Calculated properties

acetic acid adsorbed on hydroxylated α-Al2O3(0001), with 5.1 terminal OH and 5.1 bridging OH per nm², adsorbed without dissociation, 0.73/nm² by HSE06-D3//r2SCAN+rVV10 (remark: not checked against measurements; a bond of the surface opens) => adsorption energy, defined as E(adsorbate/surface) − E(surface) − E(free adsorbate) -1.41 eV
amorphous Ga-Zn oxide (Ga:Zn = 1:5), O atom (bonded to 1 Ga and 3 Zn; 3.86 Å from the defect) at interstitial H (charge -1; as a hydroxyl; nearest metals Zn at 2.3 Å, Zn at 2.3 Å, Zn at 2.4 Å, Zn at 2.4 Å and Zn at 2.5 Å) by HSE06 on r2SCAN geometries (remark: such values missed their lab check; a learned potential made the glass; it may ionize in a larger cell; metals trap two of the electrons, and in HSE06 such forms are almost never as stable as charge +1; includes a lasting rearrangement of the glass) => electric quadrupole coupling constant C_Q of the O-17 nucleus -3.00 MHz
β-Si3N4(0001) with 6.0 × 10¹⁴ Si-H and 6.0 × 10¹⁴ NH cm⁻², etch step (*N)2(*NH)SiH + HF(g) + HF(g) → (*N)2(*NH)SiF + HF(g) + H2(g) (HF replacing H, with a second HF as the proton's relay), 1.50 nm² surface cell by transition-state theory on RPBE//r2SCAN+rVV10 (remark: r2SCAN+rVV10 missed its lab check on barriers) => log10 of the rate constant in s⁻¹ for passage from the adsorbed state through the TS at 25 °C -17.1, log10 of the rate constant in s⁻¹ for passage from the adsorbed state through the TS at 250 °C -4.6, log10 of the rate constant in s⁻¹ for passage from the adsorbed state through the TS at 600 °C 2.0
reaction NH3* + Br* → NH2* + HBr* on the Hf/N-terminated HfN(100) surface by harmonic transition-state theory on rev-vdW-DF2 (remark: this method missed its lab check on barriers; freeing the products takes more than this barrier; only an estimate, as no saddle converged; a reactant or product has no intact minimum) => base-10 logarithm of the per-site forward rate constant in s⁻¹ at 200 °C and unit coverages -9.3, base-10 logarithm of the per-site forward rate constant in s⁻¹ at 300 °C and unit coverages -5.7, base-10 logarithm of the per-site forward rate constant in s⁻¹ at 400 °C and unit coverages -3.1
wurtzite BeO (P63mc), B on Be's site, net spin 1 μB at charge 0 and 0 μB at charge -1 by DD-r2SCAN (remark: one charge is never the lowest (negative U); such values missed their lab check) => full width at half maximum of the emission band at 0 K for hole capture at charge -1 1.18 eV
amorphous InGaO_x (In/Ga = 3/1), In atom (bonded to 6 O at 2.15 to 2.24 Å), pristine, quenched model 6 by HSE06 on r2SCAN geometries (remark: such values missed their lab check, which had only other elements; a learned potential made the glass) => indium-115 quadrupolar coupling C_Q 142 MHz
gallium mononitride (P63mc, hexagonal), decohesion at a (10-10) layer of yttrium atoms substituting for gallium, hexagonal wurtzite, yttrium sheet concentration 1.51 atoms per nm² or 1 for every 4 primitive 2D cells, uncharged cell, split between atomic planes spaced 1.84 Å, each surface exposing both Ga and N by r2SCAN+rVV10 on r2SCAN geometries (remark: not checked against measurements) => segregation energy per Y atom from the bulk to the relaxed fracture surface (negative for an embrittler) -1.48 eV, relaxed (W_sep − W_sep,pure)/W_sep,pure -8.7 %, Griffith work of fracture after relaxation (both fracture surfaces together) 3.77 J m-2
thermal ALD of TaSi2 on Si-terminated TaSi2(10-12) from Ta((CH3)3CN)(N(CH3)2)3, then Si2H6, doses: 10 Pa for 2 s then 100 Pa for 10 s, with 5 s purges by a mean-field microkinetic model on optB88-vdW//rev-vdW-DF2 (worse than guessing on published processes) (remark: this model missed its lab check; growth from the precursor alone may be false; the model has no sink for the precursor's carbon, so any that stays limits growth; saturation is unsure, as dense layers rebuild the surface; no growth of TaSi2, with solid Si3N4 favoured; that may be false, as this functional puts deposition too far uphill; the precursor alone deposits more if its residues can form a compound; not yet steady) => net number of Si atoms deposited per unit area per cycle at 400 °C 0.0050 atoms/nm², net number of Ta atoms deposited per unit area per cycle at 400 °C 0.00 atoms/nm²
InP (F-43m), interstitial H at the In core of the perfect 60° dislocation, Burgers vector 1/2⟨110⟩, line along ⟨110⟩, glide plane (111), core structure: glide set, with a 5/7 ring and a single period, one defect per 16.7 Å of line by r2SCAN (remark: this method missed its lab check in Si; includes the potential of a charged line, which depends on the cell) => dislocation binding energy of the defect with charge +1, positive if attractive 0.48 eV, dislocation binding energy of the defect with charge -1, positive if attractive 1.41 eV
Cl loss from SiHCl3* to give SiHCl2* and Cl* on the Si-terminated (112) facet of tetragonal-phase MoSi2 already carrying 14.5 F adatoms per nm², surface cell area 1.24 nm² by r2SCAN+rVV10//rev-vdW-DF2 (remark: the same calculation in rev-vdW-DF2 missed its lab check on clean surfaces' barriers; the surface itself rearranges; the layer rearranges into a higher form than its reference, and a lower one may exist; an adsorbed state may be short-lived; the layer has a lower arrangement that the search missed; may include a further rebuilding of the surface) => reverse barrier referenced to the products adsorbed separately 2.99 eV
aqueous cleavage of the Si-H bond of Si(OH)-H on an edge of a ten-atom cage cut from silicon and capped with H, as on a (100) face (a cluster model of silicon) by OH⁻ with N(CH3)4⁺, 3 extra explicit H2O, [preassociated etchant] = 1 M, associative mechanism by ωB97M-V/SMD//B3LYP-D4 (remark: this method missed its lab check) => electronic energy ΔE of the prereaction complex referenced to the free reactants -101.8 kJ mol⁻¹, electronic energy change from the separated reactants to the first transition state (forming the Si-O bond) -45.8 kJ mol⁻¹, electronic energy change on forming the intermediate adduct from the isolated reactants -84.8 kJ mol⁻¹, ΔE‡_elec (separated reactants → TS2, Si–H bond rupture with H transfer) -35.2 kJ mol⁻¹, electronic energy of the exit-channel complex relative to the separated-reactant asymptote -142.7 kJ mol⁻¹
elemental rhodium(320) (Fm-3m, cubic), off-cut from (110), not reconstructed by LDA on rescaled PBEsol geometries (remark: not checked against measurements) => surface energy γ 3.22 J m-2
self-standing CeO2(100) film of 6 cationic layers derived from the bulk Fm-3m fluorite structure, 29 Å² surface cell, 1 HF added to each of the top and bottom faces by one-shot HSE06 on r2SCAN+rVV10 orbitals and geometries (remark: not checked against measurements) => surface energy γ (mean of both faces, relative to the crystal and free HF at 0 K) 0.41 J m-2, energy with respect to fluorite-type bulk (Fm-3m) and isolated HF molecules at 0 K 127.2 meV per cation, adsorption energy per HF relative to the bare film (negative if favorable) -2.012 eV
a-SiO2 surface, OH coverage 4.1 nm⁻², etch step (*O)SiF3 + HF(g) + NH3(g) → *OH + NH3(g) + SiF4(g) (HF breaking the last Si-O back bond, with NH3 as the proton's relay; once the site has reacted with 1 HF), bonded neighbors of one Si in the initial state: F (1.56 Å), F (1.57 Å), F (1.57 Å), O (1.59 Å), lateral cell area 1.45 nm² by r2SCAN+rVV10 (remark: not checked against measurements; a proton is already shared or passed in the adsorbed state; one patch of a glass that a learned potential made; one site of one small amorphous model; the surface is metastable, as it has a lower form) => ΔE_co-ads of the two molecules prior to reaction (negative means binding) -1.71 eV
monoclinic HfO2(001) surface after amination, with 3.8 bridging NH2 per nm² and 3.8 bridging OH per nm², band of the symmetric Si-C stretch of CH3 bonded to Si (one mode per cell) at the reacting site after the step N-H* + SiMe3(NMe2) → N-SiMe3* + HNMe2, cell area 1.1 nm² by r2SCAN+rVV10 (remark: not checked against measurements; the product may have lower forms) => IR intensity per cell from the dynamic dipole normal to the surface 0.0 km/mol
amorphous In-Ga-Zn oxide (In:Ga:Zn = 5:1:6), O atom (bonded to 2 In and 2 Zn; 2.83 Å from the defect) at an O vacancy (charge 0; the missing O was bonded to 4 Zn; nearest metals Zn at 1.5 Å, Zn at 1.6 Å, Zn at 1.7 Å, Zn at 2.9 Å and Zn at 3.2 Å) by HSE06 on r2SCAN geometries (remark: such values missed their lab check; a learned potential made the glass) => electric quadrupole coupling constant C_Q of the O-17 nucleus 2.05 MHz
a-In–Ga–Zn–O with cation ratio In:Ga:Zn = 2:1:3, O atom (bonded to 4 Zn; 3.36 Å from the defect) at interstitial H (charge -1; as a hydroxyl; nearest metals Zn at 2.5 Å, In at 2.7 Å, Zn at 2.7 Å, Zn at 2.8 Å and In at 3.1 Å) by LAK on r2SCAN geometries (remark: such values missed their lab check; a learned potential made the glass; metals trap two of the electrons, and in HSE06 such forms are almost never as stable as charge +1; includes a lasting rearrangement of the glass) => electric quadrupole coupling constant C_Q of the O-17 nucleus 1.43 MHz
amorphous In-Ga-Zn oxide (In:Ga:Zn = 2:1:2), O atom (bonded to 2 In and 2 Zn; 2.67 Å from the defect) at an O vacancy (charge 0; the missing O was bonded to 2 In, 1 Ga and 1 Zn; nearest metals Zn at 1.5 Å, Ga at 1.6 Å, In at 2.7 Å, In at 2.7 Å and Zn at 3.2 Å) by HSE06 on r2SCAN geometries (remark: such values missed their lab check; a learned potential made the glass; the sign means little, as η is near 1) => electric quadrupole coupling constant C_Q of the O-17 nucleus -1.68 MHz
bare molybdenum (110) substrate, band of the antisymmetric C-H stretch of CH3 bonded to C (one mode per cell) at the reacting site before the step Et* → CH2=CH2* + H* (earlier: Et is adsorbed alone), cell area 1.1 nm² by r2SCAN+rVV10 (remark: not checked against measurements) => IR intensity per cell from the dynamic dipole normal to the surface 0.0 km/mol
clean Si(111)-2x2, adatom model, reaction InCl3(g) → InCl2* + Cl* (dissociative adsorption; InCl2 goes to the Si rest atom and Cl to the Si adatom) at an adatom and the nearest rest atom (bare Si and bare Si), 1.54 nm² surface cell by r2SCAN+rVV10 => ZPE correction to the reaction energy, separated reactants → product 0.05 eV
amorphous Ga-Zn oxide (Ga:Zn = 5:1), O atom (bonded to 3 Ga; 3.85 Å from the defect) at interstitial H (charge -1; as a hydroxyl; nearest metals Ga at 2.3 Å, Ga at 2.6 Å, Ga at 2.7 Å, Zn at 3.0 Å and Ga at 3.2 Å) by r2SCAN (remark: not checked against measurements; a learned potential made the glass; metals trap two of the electrons; includes a lasting rearrangement of the glass; without the cell's charged background, about 0.2 eV higher per unit of positive charge; with the core hole its sign may differ) => initial-state ΔBE(O 1s) vs. the O mean in the defect-free film 0.10 eV, initial-state ΔBE(O 1s) vs. the same atom without the defect -0.26 eV
dissociation of adsorbed CCHC(O)O into adsorbed CCHCO and O on Pt(111) by RPBE//rev-vdW-DF2 (remark: not checked against measurements) => reaction energy at infinite separation of the adsorbed species 0.54 eV
niobium diboride (P6/mmm, hexagonal), Cl interstitial, alternative low-energy site, Cl coordinated by 2 B, 1.11 Å from the nearest ideal B position by r2SCAN (remark: the real crystal is probably full of vacancies, unlike this ideal one) => Cl Bader charge -1.30 e, Cl Bader volume 12.7 Å^3
bare Ti(0001) slab, Ru atom (in O2Ru; bonded to 2 O, and to 2 Ti of the surface) of reacted RuO4 (split into ORu (on Ti) and 3 × O (on Ti)), adsorbed at an areal density of 0.84/nm² by r2SCAN on r2SCAN+rVV10 geometries (remark: other products may be lower) => Ru Bader charge (ground state) -0.35 e, final-state Bader charge of Ru, including the core-hole charge -0.36 e, Bader electrons gained by the adsorbate upon core-hole creation (overestimates the charge transfer) 0.94